Simulation summary

When a (11-20) slab of ScAl2 (P6/mmm) (11.1 Å thick film) is calculated with hybrid DFT (HSE06) (remark: doubtful), the density of states within about 0.2 eV of the Fermi level is 0.421 states/eV per atom.
We ran rVV10 on a Nb_Mo^{0} center (next to 8 Mo) in Ti2NbMo5 (I4/mmm) (vs. pure elements, 32 atoms/cell) (remark: doubtful: it includes the strain energy of another functional's geometry) and found that its formation energy is 0.2 eV.
When Pd substituting for Al (4-fold site) in Ca2Al2O5 (Ima2) (1 in 8) is calculated with DFT (r2SCAN), the substitution energy is 8.9 eV.
When LaFeF6 (Fm-3m) is calculated with hybrid DFT (HSE06), the magnetic moment is 0.6 μB per atom.
We ran DFT-PBEsol on a (11-20) slab of SrPdAs (P63/mmc) (6.4 Å thick film) and found that its density of states within about 0.2 eV of the Fermi level is 1.163 states/eV per atom.
We ran DFT-PBEsol on vanadium substituting for Zn in stannite Cu2ZnSiTe4 (site fraction 1/5) and found that its substitution energy is 1.5 eV.
When I substituting for Te in Sc2TeSe (R3m) (1 in 7) is calculated with hybrid DFT (HSE06), the density of states within about 0.4 eV of the Fermi level is 0.444 states/eV per atom.
We ran r2SCAN+SOC on Mg4YPt5 (P4/mmm) (remark: doubtful: it includes the strain energy of another functional's geometry) and found that its formation energy is -0.9 eV per atom.